{"compound": "ZnSiN2", "space_group": "R3m", "system": "(11-20) surface, 7.7 Å film", "method": "PBE", "computed band gap [eV]": 1.2}